Computed values

compound, system, theory, remark, passivation reaction energy (negative if exothermic) exchanging atoms with rhombohedral Sb and graphite (Fermi level at mid-gap of 4H-SiC) [eV]
a C dangling bond (backed by three Si) with Sb in place of the C near the interface of SiO2 on the polar faces of 4H-SiC, "1.0 Å into the 4H-SiC from interface 2, the C face, (000-1), of 4H-SiC against SiO2", r²SCAN, one site in one model; its depth differs with its charge; not checked against measurements, 1.87